Simulation summary

r²SCAN run on tantalum carbide (space group Fm-3m, No. 225), isolated [100] nanowire with a diameter of 0.76 nm, made, 18-atom Ta9C9 repeat unit, axial transport at 300 K (remark: not checked against measurements) finished: ballistic conductance Gb = 5.02 G₀, ballistic electrical conductance divided by cross-section area = 0.866 ×10¹⁵ S/m², Sharvin conductance per unit area relative to the bulk value = 0.920, conductivity relative to bulk at the same constant relaxation time = 0.774
PBEsol on rescaled r²SCAN geometries run on niobium disilicide (space group P6222, No. 180), isolated [2-1-10] nanowire with a diameter of 1.08 nm, made, 30-atom Nb10Si20 repeat unit, axial transport at 300 K (remark: not checked against measurements; partly reconstructed from the ideal cut; functionals differ widely on its moments; its moments gain little, and may vanish with more k-points; very sensitive to the Fermi level) finished: Sharvin conductance at a Fermi-level offset of -0.2 eV = 2.79 G₀, Sharvin conductance at a Fermi-level offset of -0.1 eV = 3.08 G₀, Sharvin conductance at a Fermi-level offset of +0.1 eV = 3.32 G₀, Sharvin conductance at a Fermi-level offset of +0.2 eV = 3.23 G₀